YCu₁₁Si [C2/m, no. 12] / r²SCAN / electron occupation of the 4d subshell per yttrium atom: 2.3 / yttrium 4d band centre (filled states only, Fermi level at zero): -3.00 eV / electron occupation of the 3d subshell per copper atom: 9.8 / copper 3d band centre (filled states only, Fermi level at zero): -3.28 eV / electron occupation of the 3p subshell per silicon atom: 3.5 / silicon 3p band centre (filled states only, Fermi level at zero): -4.38 eV
Mg2CoWO6 [P21/c] / HSE / maximum absolute local magnetic moment on Co (atomic-sphere integration): 2.58 μB
MnPaCl₆ [P3̄1m, no. 162] / r²SCAN+U+rVV10 / cell volume per atom: 28.5 Å^3/atom
Li2TlCeBr6 [R3] / r²SCAN+U / formation energy from the elements: -1.76 eV atom⁻¹